Simulation summary

| Formula | Space group | Method | Volume [Å³ per atom] |
|---|---|---|---|
| AgZn4Sn | F-43m | DFT (r2SCAN) | 16.9 |
| TaNbRhIr | I-4m2 | DFT (r2SCAN) | 15.7 |